First-principles data

Q: What does r2SCAN+rVV10 give for the reaction Zr-O + H2O → Zr-OH + H-O of one molecule with one Zr-O bond in a-Zr2Al2O7 (at one 2.28 Å bond picked as typical, with the attacked Zr bonded to 8 O, and the leaving O to 2 Al and 2 Zr at angles of 99°, 102° and 135° to the bond, in the product) (remark: a learned potential made the glass; other bonds change too; the attacked bond doesn't fully break)?
A: The net Bader charge of the zirconium atom under attack is 2.66 e, the atoms-in-molecules (AIM) net charge of the leaving oxygen is -1.44 e, the Bader effective charge of the O atom originating from the molecule is -1.36 e and the Bader charge of the transferred hydrogen is 0.62 e.

Task: estimate the r2SCAN+rVV10 result for the reaction Zr-O + NH3 → Zr-NH2 + H-O of one molecule with one Zr-O bond in a-ZrO2 (unreacted host alone, one representative scissile bond (2.04 Å), target Zr centre bound to 6 O, leaving-group O bound to 3 Zr at 106° and 142° to the scissile bond) (remark: a learned potential made the glass).
Answer: net Bader charge of the zirconium atom under attack 2.65 e and atoms-in-molecules (AIM) net charge of the leaving oxygen -1.31 e